r2SCAN+rVV10 run on ordered In0.2Al0.8As [I-4m2, no. 119], (101) slab (remark: may be polar) finished: surface energy per unit area = 1.04 J/m2
r2SCAN+rVV10 run on VS [P63/mmc, no. 194], temperature: 300 (remark: without scattering by spins) finished: κL along the highest-κ direction at 300 K (r2SCAN, BTE) = 29.95 W/m-K, r2SCAN-BTE orientationally averaged lattice thermal conductivity at 300 K in the isotopically pure limit = 25.51 W/m-K, phononic thermal conductivity κph parallel to the crystallographic a axis at 300 K from the BTE at the r2SCAN level = 23.13 W/m-K, r2SCAN lattice thermal conductivity κL in the b direction at 300 K from the phonon Boltzmann equation = 23.13 W/m-K, c-axis lattice thermal conductivity at 300 K from the Boltzmann transport equation with r2SCAN = 29.95 W/m-K
r2SCAN run on Sr21La6O26 [Imm2, no. 44] finished: total magnetic moment per atom = 0.00 μ_B/atom
anisotropic Eliashberg theory in r2SCAN run on TiVC2 [Fd-3m, no. 227] finished: r2SCAN superconducting critical temperature from the anisotropic Eliashberg equations with any spin–orbit coupling (SOC) correction applied = 5.3 K
DD-RSH-CAM with spin-orbit coupling run on YAlN2 [P3121, no. 152] finished: computed Eg^dir − Eg (DD-RSH-CAM) = 0.25 eV
vdW-DF3-opt2 run on Li4Bi3 [P4/mmm, no. 123] finished: ΔHf = -0.42 eV atom⁻¹
r2SCAN+rVV10 run on CsKMg2H2F4 [Pmmm] finished: total magnetic moment per atom = 0.00 μ_B/atom
r2SCAN run on CuGe [Cmcm] finished: atomic volume = 15.4 A^3/atom
Boltzmann equation in PET-MAD, on a structure that the potential relaxed and DFT didn't run on CuPd4O5 [P42/m, no. 84], temperature: 300 finished: off-diagonal share of the lattice thermal conductivity at 300 K in an MLIP-based BTE calculation = 1.27 %, 4-phonon scattering normalised by total scattering for heat-transporting modes at 300 K (phonon Boltzmann equation, MLFF) = 8.3 %, Λ50 at 300 K (phonon BTE, MLIP) = 108.9 nm, lattice thermal conductivity κa at 300 K (Boltzmann transport, ML potential) = 32.61 W/m-K, bb component of the lattice thermal conductivity tensor at 300 K (BTE with MLIP force constants) = 32.61 W/m-K, c-axis κ_lat at 300 K from Boltzmann transport with a machine-learned force field = 34.22 W/m-K
PBEsol run on CaLa3In2 [P4/mmm], (103) surface finished: surface energy per unit area = 0.78 J/m2
r2SCAN run on Mg4In [I4/m, no. 87], (110) slab finished: surface energy per unit area = 0.76 J/m2
r2SCAN+D3 run on LiBe2NOF6 [P3121, no. 152], (01-11) slab (remark: may be polar) finished: surface energy per unit area = 0.47 J/m2
GW (G₀W₀@r2SCAN) run on Si(BO3)F [R3, no. 146] finished: computed bandgap energy = 10.45 eV
r2SCAN run on Si15As11 [P2/m, no. 10] finished: shear modulus = 18 GPa, elastic modulus (E) = 42 GPa
r2SCAN+U+rVV10, without spin-orbit coupling, averaged at 300 K, over all directions run on MgNiO3 [R-3, no. 148] finished: avg. mh* = 4.82 m_0
r2SCAN run on Sc4Hf2Si6O19N2 [C2/m] finished: B0 = 180 GPa
r2SCAN run on SrCrRhO4 [Pnma, no. 62] finished: atomic volume = 11.2 A^3/atom
r2SCAN run on YOF [P-4, no. 81], temperature: 300 finished: r2SCAN-BTE orientationally averaged lattice thermal conductivity at 300 K in the isotopically pure limit = 1.83 W/m-K, four-phonon scattering rate of heat-carrying phonons normalized to their total rate at 300 K (Boltzmann equation, r2SCAN functional) = 13.6 %, phonon mean free path at 50% cumulative lattice thermal conductivity at 300 K (BTE, r2SCAN) = 8.9 nm
r2SCAN+U run on CuMg5O6 [C2/m, no. 12] finished: atomic volume = 9.4 A^3/atom
r2SCAN with independent particles and HSE06's gap, at long wavelengths run on LaTcO5 [Cmcm, no. 63] finished: Δn(ω→0) in the IPA = 0.138, n(0) (IPA) = 2.14
r2SCAN run on Si5P3H3 [P63, no. 173] finished: computed bandgap energy = 2.58 eV
r2SCAN+U run on CsNi2CoO6 [P-31m, no. 162] finished: atomic volume = 14.3 A^3/atom
r2SCAN run on LuNiZnSi2 [I-4m2] finished: atomic volume = 15.1 A^3/atom
r2SCAN run on LaAgTi2O6 [R32, no. 155], (10-14) slab finished: surface energy per unit area = 0.98 J/m2
r2SCAN run on BeW6O12 [R-3, no. 148] finished: density ρ = 9.34 g/cm^3, decomposition energy ΔEd (compound minus competing phases) = 20 meV per atom, atomisation energy per atom = 6.63 eV atom⁻¹
G0W0 with spin-orbit coupling run on Tl2Sb2O(PO4)2 [Cm, no. 8] finished: computed bandgap energy = 5.09 eV
r2SCAN run on HgGa2SiAs4 [I-42m] finished: shear modulus = 42 GPa, elastic modulus (E) = 104 GPa
strained cells' levels (r2SCAN, without spin-orbit coupling) run on BiScGe2Te6 [R3, no. 146], temperature: 600, bands: hse06, carriers: electrons, doping: 19 finished: deformation potential constant E1 for electrons = 0.4 eV
DD-r2SCANH with spin-orbit coupling run on ScCuSi2As4 [I-4, no. 82] finished: energy by which the lowest direct gap exceeds the band gap with the DD-r2SCANH functional = 0.26 eV
r2SCAN run on MnSi4P5 [P1, no. 1] finished: ΔHf = -0.18 eV atom⁻¹
r2SCAN run on LiTbMgWN4 [Pc, no. 7] finished: density ρ = 6.40 g/cm^3, decomposition energy ΔEd (compound minus competing phases) = 24 meV per atom
HSE06 run on LaCo3O6 [C2/m, no. 12] finished: computed minimum direct band gap = 4.19 eV